DFT results

Compound; Symmetry; System; Functional; Remark; Result
L12 scandium trialuminide; #221; rhodium-on-scandium substitution; PBEsol; not checked against measurements; "formation energy change ΔE_form for a -1.5% hydrostatic change in cell volume -33 meV; formation energy change ΔE_form for a +1.5% hydrostatic change in cell volume 29 meV; E_f(ε) − E_f(0) for biaxial strain ε = -2% in the (001) plane, most favorable orientation -185 meV; E_f(ε) − E_f(0) for biaxial strain ε = +2% in the (001) plane, most favorable orientation -24 meV; formation energy at -1% strain under [100] uniaxial stress relative to the unstrained crystal, energetically most favourable orientation -37 meV; formation energy at +1% strain under [100] uniaxial stress relative to the unstrained crystal, energetically most favourable orientation -32 meV"
beta-trisilicon tetranitride; -; carbon-hydrogen pair (C(N)–H(i)), lowest formation energy configuration for each q; HSE06; "the pair may not be bound; not checked against measurements"; "change in charged-state formation energy at E_F = VBM, q = -2, hydrostatic ΔV/V = -1.5% 189 meV; change in charged-state formation energy at E_F = VBM, q = -2, hydrostatic ΔV/V = +1.5% -190 meV; formation energy at -2% (001) biaxial strain relative to the unstrained crystal, charge state -2, Fermi level at the valence band maximum 408 meV; formation energy at +2% (001) biaxial strain relative to the unstrained crystal, charge state -2, Fermi level at the valence band maximum -460 meV; formation energy at -1% strain under [100] uniaxial stress relative to the unstrained crystal, charge state -2, energetically most favourable orientation, Fermi level at the valence band maximum -21 meV; formation energy at +1% strain under [100] uniaxial stress relative to the unstrained crystal, charge state -2, energetically most favourable orientation, Fermi level at the valence band maximum -142 meV"
4H-carborundum; -; nitrogen-oxygen pair (N(C)–O(C)), lowest formation energy configuration for each q; HSE06; "the pair may not be bound; not checked against measurements"; "change in charged-state formation energy at E_F = VBM, q = +2, hydrostatic ΔV/V = -1.5% -24 meV; change in charged-state formation energy at E_F = VBM, q = +2, hydrostatic ΔV/V = +1.5% 23 meV; formation energy at -2% (001) biaxial strain relative to the unstrained crystal, charge state +2, Fermi level at the valence band maximum 191 meV; formation energy at +2% (001) biaxial strain relative to the unstrained crystal, charge state +2, Fermi level at the valence band maximum 81 meV; formation energy at -1% strain under [100] uniaxial stress relative to the unstrained crystal, charge state +2, energetically most favourable orientation, Fermi level at the valence band maximum 65 meV; formation energy at +1% strain under [100] uniaxial stress relative to the unstrained crystal, charge state +2, energetically most favourable orientation, Fermi level at the valence band maximum -13 meV"
Si2N2O; Cmc21; Al on Si's site, in its lowest form at each charge; HSE06; "the supercell may bias an open shell's anisotropy; not checked against measurements"; "change in charged-state formation energy at E_F = VBM, q = +1, hydrostatic ΔV/V = -1.5% 57 meV; change in charged-state formation energy at E_F = VBM, q = +1, hydrostatic ΔV/V = +1.5% -76 meV; formation energy at -2% (001) biaxial strain relative to the unstrained crystal, charge state +1, Fermi level at the valence band maximum 38 meV; formation energy at +2% (001) biaxial strain relative to the unstrained crystal, charge state +1, Fermi level at the valence band maximum -195 meV; change in defect formation energy at -1% strain under uniaxial stress along [100], charge state +1, Fermi level at the VBM 24 meV; change in defect formation energy at +1% strain under uniaxial stress along [100], charge state +1, Fermi level at the VBM -35 meV"
gallium mononitride; -; arsenic-arsenic pair (As(N)–As(N)), lowest formation energy configuration for each q; HSE06; not checked against measurements; "ΔE_f (q = 0) at a hydrostatic volume change ΔV/V_0 = -1.5% 653 meV; ΔE_f (q = 0) at a hydrostatic volume change ΔV/V_0 = +1.5% -636 meV; ΔE_form (-2% biaxial strain, (001) plane, q = 0) 1273 meV; ΔE_form (+2% biaxial strain, (001) plane, q = 0) -1219 meV; formation enthalpy change of the defect in charge state 0 with uniaxial loading along [100] to -1% strain, preferred orientation 203 meV; formation enthalpy change of the defect in charge state 0 with uniaxial loading along [100] to +1% strain, preferred orientation -217 meV"
monoclinic zirconium(IV) oxide; -; hydrogen-hydrogen pair (H(i)–H(i)), lowest formation energy configuration for each q; HSE06; not checked against measurements; "ΔE_f (q = 0) at a hydrostatic volume change ΔV/V_0 = -1.5% 62 meV; ΔE_f (q = 0) at a hydrostatic volume change ΔV/V_0 = +1.5% -54 meV; ΔE_form (-2% biaxial strain, (001) plane, q = 0) 188 meV; strain-induced shift in formation energy for charge state q = 0, uniaxial stress along [100], ε = -1% 1 meV; strain-induced shift in formation energy for charge state q = 0, uniaxial stress along [100], ε = +1% -5 meV"
anatase titanium(IV) oxide; -; antimony-on-titanium substitution, lowest formation energy configuration for each q; HSE06; not checked against measurements; "change in charged-state formation energy at E_F = VBM, q = +1, hydrostatic ΔV/V = -1.5% 107 meV; formation energy at -2% (001) biaxial strain relative to the unstrained crystal, charge state +1, Fermi level at the valence band maximum 57 meV; change in defect formation energy at -1% strain under uniaxial stress along [100], charge state +1, Fermi level at the VBM 10 meV"
elemental silicon; -; sulfur at a substitutional site, lowest formation energy configuration for each q; HSE06; -; "change in charged-state formation energy at E_F = VBM, q = +2, hydrostatic ΔV/V = -1.5% 0 meV; change in charged-state formation energy at E_F = VBM, q = +2, hydrostatic ΔV/V = +1.5% -2 meV; formation energy at -2% (001) biaxial strain relative to the unstrained crystal, charge state +2, Fermi level at the valence band maximum 177 meV; formation energy at +2% (001) biaxial strain relative to the unstrained crystal, charge state +2, Fermi level at the valence band maximum 321 meV; change in defect formation energy at -1% strain under uniaxial stress along [110], charge state +2, Fermi level at the VBM 146 meV; change in defect formation energy at +1% strain under uniaxial stress along [110], charge state +2, Fermi level at the VBM 77 meV"